DFT results

La2MoO6 in P-3m1 by r²SCAN => crystal density 7.02 g/cm³, ΔE vs. competing phases 133 meV per atom, energy of cohesion 6.44 eV atom⁻¹
NaAuS in Fddd by HSE06 => computed direct band gap 2.99 eV